| formula | case | theory | remark | result |
|---|---|---|---|---|
| Si(001)-(2×1):H surface, apart from the reacting sites | reaction SiH2Cl2(g) → SiH2Cl* + Cl* (dissociative adsorption) at the two atoms of one dimer (bare Si and bare Si), slab model with a 2.36 nm² lateral cell | HSE06-D3(BJ)//r2SCAN+rVV10 with a ωB97M-V cluster correction | r2SCAN+rVV10 missed its lab check on barriers | activation barrier (from the adsorbed state) 0.10 eV; transition-state energy (relative to the separated reactants) -0.43 eV; reverse barrier 2.07 eV; overall barrier (largest rise from any state to a later one) 0.10 eV |
| amorphous SiO2 with 4.1 OH per nm² | reaction O-H* + MoOCl4 → O-MoCl4(OH)*, 1.45 nm² cell | rev-vdW-DF2//r2SCAN+rVV10 | r2SCAN+rVV10 missed its lab check on barriers; one patch of a glass that a learned potential made; the slab has a lower form | activation barrier (from the adsorbed state) 0.76 eV; transition-state energy (relative to the separated reactants) -0.02 eV |